First-principles data

Q: What does r²SCAN give for Cr₃B₅ (P6̄2m)?
A: The calculated VBM–CBM gap is 0.00 eV.

Q: What does HSE give for natisite-type Na₂TiGeO₅?
A: The calculated VBM–CBM gap is 5.33 eV.

Q: What does r²SCAN give for Gd₂RhAg (P4/mmm)?
A: The calculated VBM–CBM gap is 0.00 eV.

Q: What does DD-r2SCANH with spin-orbit coupling give for LaCdAsSe (P3m1)?
A: The calculated VBM–CBM gap is 2.16 eV.